First-principles data

With AK13, we obtain for C₁₈H₂₄N₂O₄ (space group P1̄) (pressurized to 2 GPa) a hole mass (harmonic mean over directions) of 1.912 m_e.
With DFT (LDA), we obtain for Be₂CuScTe₄ (space group I4̄2m) a hole mass (harmonic mean over directions) of 0.655 m_e.
With DFT-PBEsol, we obtain for Pb₂CuInO₃S (space group P4/nmm) (remark: doubtful: the gap is so narrow that the bands may be inverted) a hole mass (harmonic mean over directions) of 1.980 m_e.
With DFT-r2SCAN, we obtain for MgLa₂TiO₆ (space group R3̄) a hole mass (harmonic mean over directions) of 1.111 m_e.
With DFT-PBEsol, we obtain for Tl₂MnF₆ (space group P3̄m1) a hole mass (harmonic mean over directions) of 2.020 m_e, a shear modulus (Hill average) of 8.14 GPa, a Young's modulus (Hill average) of 22.24 GPa, an elastic constant C11 of 50.38 GPa, an elastic constant C12 of 28.58 GPa and an elastic constant C13 of 17.96 GPa.
Calculations on Hf2TeSe6 (space group P-31m) with PBEsol+SOC yield a hole mass (harmonic mean over directions) of 0.500 m_e.
With rSCAN, we obtain for Be3N2 (space group P63/mmc) (+3% biaxial strain in the (0001) plane) a hole mass (harmonic mean over directions) of 0.767 m_e, an energy relative to the unstrained cell of 20.63 meV/atom and a mean in-plane stress, positive in tension of 15.69 GPa.
With DFT-PBEsol, we obtain for ordered Mg₀.₄Hg₀.₆Te (space group I4̄m2) (+1.6% biaxial strain in (001), no Poisson relaxation) (remark: doubtful: the gap is so narrow that the bands may be inverted) a hole mass (harmonic mean over directions) of 0.075 m_e.
Calculations on PbSnS₂ (space group Amm2) (lattice parameters set to PbSnSe₂ values) with r2SCAN+rVV10 (remark: doubtful) yield a hole mass (harmonic mean over directions) of 0.321 m_e.
With MS-PBEl, we obtain for MgB₄ (magnesium tetraboride) (space group Pnma) ((001) plane strained biaxially by +3.6%) (remark: doubtful: the gap is so narrow that the bands may be inverted) a hole mass (harmonic mean over directions) of 0.153 m_e.
Calculations on C6H6IP (space group P21/m) (at 1 GPa) with HLE16 yield a hole mass (harmonic mean over directions) of 3.377 m_e.
Calculations on Ca2TiSe4 (space group Cmmm) with DFT-PBEsol (remark: doubtful: the gap is so narrow that the bands may be inverted) yield a hole mass (harmonic mean over directions) of 0.237 m_e.